Computed values

Crystal; System; Theory; Remark; Result
a-HfO2 slab with 6.7 surface OH per nm²; "reaction O-H* + Hf(MeCp)2Me(OMe) → O-Hf(MeCp)2Me* + MeOH (Hf(MeCp)2Me(OMe) = methoxo(methyl)bis(methylcyclopentadienyl)hafnium) at a full inhibitor layer of ethanol (bound by EtOH + OH* → C2H5O* + H2O; 5.9 per nm²), surface cell area 1.19 nm², p = 10 Pa"; transition-state theory on rev-vdW-DF2//r2SCAN+rVV10; "not checked against measurements; a surface atom is drawn up, over an unknown barrier; an unconfirmed saddle; one patch of a glass that a learned potential made; the separated products may be too high; with estimated vibrations"; "log10 of the net rate per site in s⁻¹, ignoring competing reactions (150 °C) -29.8; log10 of the net rate per site in s⁻¹, ignoring competing reactions (250 °C) -24.8; log10 of the net rate per site in s⁻¹, ignoring competing reactions (350 °C) -21.5"
pristine TiN(100); "Mo(CO)6 adsorbed on a full inhibitor layer of 3-hexyne (bound by hexyne → C6H9* + ½ H2; 2.8 per nm²), 1.78 nm² supercell"; optB88-vdW//r2SCAN+rVV10; "not checked against measurements; its electronic state is in doubt"; molecular adsorption energy (negative if bound) -0.63 eV
bare W(110) surface; "reaction C4H10N* + H2 → BuNH2 + H* at a full inhibitor layer of butylamine (bound by BuNH2 → C4H10N* + ½ H2; 6.1 per nm²), 1.48 nm² supercell"; r2SCAN+rVV10; "this method missed its lab check on layers' densities and losses; a higher saddle may lie on the way"; "transition-state energy (relative to the separated reactants) 0.40 eV; largest barrier from a minimum on the path itself 1.90 eV"
methyl-terminated amorphous SiO2 with residual OH (2.8 Si-CH3 and 1.4 OH per nm²), a model of SiOCH; "reaction O-H* + Ru(acac)3 → O-Ru(acac)2* + Hacac (Ru(acac)3 = tris(acetylacetonato)ruthenium) at a full inhibitor layer of (dimethylamino)trimethylsilane (bound by SiMe3(NMe2) + H* → SiC3H9* + C2H7N; 0.7 per nm²), surface cell area 1.45 nm², p = 10 Pa"; transition-state theory on optB88-vdW//r2SCAN+rVV10; "not checked against measurements; an unconfirmed saddle; crowded by its periodic images; one patch of a glass that a learned potential made; the separated products may be too high; the slab may have a lower form; with estimated vibrations"; "log10 of the net rate per site in s⁻¹, ignoring competing reactions (150 °C) -12.4; log10 of the net rate per site in s⁻¹, ignoring competing reactions (250 °C) -8.4; log10 of the net rate per site in s⁻¹, ignoring competing reactions (350 °C) -7.0"